Calculated properties

* TiV4Si3 (I4/mcm), (101) face, 10.6 Å slab: DFT (LDA) (remark: doubtful: it includes the strain energy of another functional's geometry) surface energy per unit area 2.44 J/m²
* Pb2CuTeO6 (I4/m), point defect N_O (1-fold site), on 1 of 30 sublattice sites: hybrid DFT (HSE06) theoretical HOMO-LUMO gap 0.000 eV, net spin magnetic moment per cell 6 Bohr magnetons, maximum local spin moment 0.771 Bohr magnetons
* Mg3SSe2 (P3m1), (11-20) surface, 6.2 Å film: MACE-MPA-0+D3(BJ) (machine-learned potential) surface energy per unit area 0.68 J/m²
* Ag3AuAs4O12 (C2): DFT-PBE average distance from Ag to its 2 nearest neighbors 2.209 angstrom, average distance from Au to its 2 nearest neighbors 2.034 angstrom
* FeCoNi (I4mm), (100) surface, 6.1 Å film: DFT-PBEsol work function φ 4.46 eV
* In5GaN6 (P3m1): DFT (LDA) theoretical HOMO-LUMO gap 0.000 eV
* L10 FePd (P4/mmm), (110) surface, 3.8 Å film: CHGNet 0.3.0 (machine-learned potential) surface energy per unit area 0.97 J/m²
* Mo3SeS2Te3, sheet: DFT-PBEsol ⟨dNN⟩ 2.505 angstrom, distance between the outermost atomic planes 3.803 angstrom, a-axis lattice constant 3.338 angstrom, lattice parameter b 17.25 angstrom, average distance from S to its 3 nearest neighbors 2.402 angstrom, average distance from Se to its 3 nearest neighbors 2.525 angstrom
* InGaAlAs3 (Pmm2), neutral Ga-on-In antisite (site 2 of 2), 24-atom cell, from the pure elements: DFT-PBEsol (remark: doubtful: it includes the strain energy of another functional's geometry) energy of formation -0.26 eV
* wurtzite MgO, (10-10) face, 8.6 Å slab: DFT (LDA) (remark: doubtful: it includes the strain energy of another functional's geometry) surface energy per unit area 1.54 J/m²; vs experimental value: MgO (Fm-3m): mean surface energy 1 J/m² (298 K, in vacuum or inert gas)
* AlH3 (Fd-3m), point defect V_Al^0, 64-atom supercell, Al-rich conditions: DFT-PBE energy of formation 7.43 eV
* ordered Mo0.5W0.5Se2 (C2/m), two-dimensional crystal, 2-layer: MACE-MPA-0+D3(BJ) (machine-learned potential) cleavage energy 0.51 J/m²
* CuPt-type GaAs0.5Sb0.5, (11-20) face, 8.3 Å slab: DFT-PBEsol conduction band minimum below the vacuum level 4.01 eV
* PbSnSTe (R3m), (11-20) face, 8.8 Å slab: HSE06@PBE conduction band minimum below the vacuum level 3.44 eV
* Zn12SeSTe10 (P1): DFT (r2SCAN) volume 27.2 Å3/atom
* AgCuAl (I4mm), (100) surface, 14.2 Å film: DFT-PBE work function φ 4.11 eV